First-principles data

When Al4Cu3GaLa2 [P-4m2, No. 115] is calculated with r²SCAN, the wavelength of the dip in reflectivity is 690 nm and the reflectance at the dip is 49 %. When Ba4N12Te [R-3, No. 148] is calculated with r²SCAN, the wavelength of the dip in reflectivity is 410 nm and the reflectance at the dip is 6 %. When As3Cu5Sr [Cmcm, No. 63] is calculated with r²SCAN, the wavelength of the dip in reflectivity is 650 nm and the reflectance at the dip is 34 %. When Ba2IrBiN [P4/mmm] is calculated with r2SCAN+rVV10, the wavelength of the dip in reflectivity is 520 nm and the reflectance at the dip is 33 %. When Sc2SeTe [P-6m2, No. 187] is calculated with r²SCAN, the wavelength of the dip in reflectivity is 480 nm and the reflectance at the dip is 20 %. When Ir2Ni2W [C2/m, No. 12] is calculated with r²SCAN, the wavelength of the dip in reflectivity is 520 nm and the reflectance at the dip is 59 %. We ran r2SCAN+rVV10 on CdI2-type HfTe2 and found that its wavelength of the dip in reflectivity is 430 nm and its reflectance at the dip is 22 %. When Li2AgSn [Fm-3m] is calculated with r²SCAN, the wavelength of the dip in reflectivity is 570 nm and the reflectance at the dip is 46 %. We ran r²SCAN on Ir4Sc3Zr [R-3m, No. 166] and found that its wavelength of the dip in reflectivity is 430 nm and its reflectance at the dip is 33 %. When Al2Ga2Sr [I4/mmm, No. 139] is calculated with r²SCAN, the wavelength of the dip in reflectivity is 580 nm and the reflectance at the dip is 58 %. When Ba2Ag2In3 [C2/m] is calculated with r²SCAN, the wavelength of the dip in reflectivity is 460 nm and the reflectance at the dip is 51 %. We ran r²SCAN on AlHf2Rh2 [Immm, No. 71] and found that its wavelength of the dip in reflectivity is 490 nm and its reflectance at the dip is 39 %. We ran r2SCAN+rVV10 on As3LaY2 [Immm, No. 71] and found that its wavelength of the dip in reflectivity is 530 nm and its reflectance at the dip is 34 %. We ran r2SCAN+U on AlFeO6Sr2 [P4/mmm, No. 123] and found that its wavelength of the dip in reflectivity is 740 nm and its reflectance at the dip is 17 %. We ran r²SCAN on CaIrY [F-43m, No. 216] and found that its wavelength of the dip in reflectivity is 490 nm and its reflectance at the dip is 29 %. We ran r²SCAN on Au6SiSr2 [Fm-3m, No. 225] and found that its wavelength of the dip in reflectivity is 650 nm and its reflectance at the dip is 47 %. We ran r²SCAN on HLi4Si2 [Cmmm, No. 65] and found that its wavelength of the dip in reflectivity is 700 nm and its reflectance at the dip is 24 %. When BPt2Rh4Zr2 [I4/mmm, No. 139] is calculated with r²SCAN, the wavelength of the dip in reflectivity is 560 nm and the reflectance at the dip is 50 %. When SiTi5 [R32, No. 155] is calculated with r²SCAN, the wavelength of the dip in reflectivity is 550 nm and the reflectance at the dip is 56 %. We ran r²SCAN on AgAu4Ta [P4/mmm, No. 123] and found that its wavelength of the dip in reflectivity is 460 nm and its reflectance at the dip is 46 %. We ran r²SCAN on AlPt5Sc6 [P2/m, No. 10] and found that its wavelength of the dip in reflectivity is 400 nm and its reflectance at the dip is 28 %. We ran r²SCAN on HfMn2Ti [P4/mmm, No. 123] and found that its wavelength of the dip in reflectivity is 620 nm and its reflectance at the dip is 36 %. We ran r²SCAN on MgNi3Sc2 [P4/mmm, No. 123] and found that its wavelength of the dip in reflectivity is 480 nm and its reflectance at the dip is 37 %. We ran r2SCAN+rVV10 on ScTeZn [R-3m, No. 166] and found that its wavelength of the dip in reflectivity is 550 nm and its reflectance at the dip is 33 %.